Simulation summary

Formula	Case	Theory	Remark	Result
HfSi₂ contact on Si (111), with Ti segregation	-	r2SCAN	-	areal energy density of the interface 0.77 J m⁻²
B2 LiTl (110)/B3 AlSb (110) interface	-	r2SCAN+rVV10 with HSE06 band edges	this method failed a lab check: a barrier's change between two metals on one substrate	φ_Bn 0.96 eV; φ_Bp 0.59 eV
oxygen sitting on arsenic or phosphorus sites where the In₀.₅Ga₀.₅As layer meets the underlying InP(001)	at a coverage of 1.43 × 10¹⁴ atoms cm⁻²	HSE06	-	energy at the P site in bulk InP relative to the main interface site 0.03 eV; energy to move the impurity from the main interface site to the P site in the fourth atomic layer of InP 0.02 eV; energy difference ΔE (P site in the 2nd InP atomic plane minus main interfacial site) 0.00 eV; energy at the As site in bulk In₀.₅Ga₀.₅As relative to the main interface site 0.19 eV
As-doped WSi₂(110)/Si(001) interface (As on Si site)	at a coverage of 1.12 × 10¹⁴ atoms cm⁻²	HSE06	a nearly equal site gives another shift; an idealized interface; the same calculation in r2SCAN failed its lab check	electron barrier height 0.54 eV; hole Schottky barrier height 0.61 eV